Simulation summary

rev-vdW-DF2 gives the band of the antisymmetric B-H stretch of BH3 bonded to Si (2 modes per cell) at the reacting site after the step B2H6(g) → BH3* + BH3(g) (at an adatom and the nearest rest atom (bare Si and bare Si)) on clean Si(111)-2×2 with adatoms (1.5 nm² cell) (remark: the product may have lower forms) an intensity-weighted centroid of the harmonic frequencies of 2384 cm-1. rev-vdW-DF2 gives the band of the O-H stretch of hydrogen-bonded OH bonded to Si (the higher in wavenumber of 2 such; 2 modes per cell) on amorphous SiO₂ surface carrying 4.1 × 10¹⁴ OH/cm² (1.5 nm² cell) (remark: such values missed their lab check in r2SCAN+rVV10; one small patch, and a learned potential made the glass) an intensity-weighted centroid of the harmonic frequencies of 3450 cm-1. r2SCAN+rVV10 predicts that a gain peak (mostly the N-H stretch of NH bonded to two Si) in the infrared difference spectrum (after less before, reacting groups only, field normal to the surface, 20 cm-1 line width) of the step N-H* + MoCl5 → N-MoCl4* + HCl on β-Si₃N₄(0001) functionalized with NH₂ at 6.0/nm² and NH at 6.0/nm² (1.5 nm² cell) (remark: such values missed their lab check in r2SCAN+rVV10; the product may have lower forms) has a harmonic frequency ω of 3472 cm-1. PBEsol at r2SCAN's lattice predicts that C on Si's site next to Ti on Si's site in 4H-SiC (P63mc) (4H polytype, charge 0, C1 symmetry, local vibrational mode: the highest of 5 found about its light atoms, mostly of atoms other than the defect's C, in a phonon gap) (remark: its lab check passed, but had no case like this; the defect has a further local mode, which wasn't calculated) has a harmonic frequency ω of 720 cm-1.